r2SCAN predicts that Ir_{Pb} in lead oxide PbO₂ (Pnma) (substituted fraction x = 1/8) (remark: doubtful) has a unit-cell parameter a of 8.188 Å.
r2SCAN gives Si7C3 (I-4m2) a unit-cell parameter a of 3.358 Å and a c lattice constant of 24.21 Å.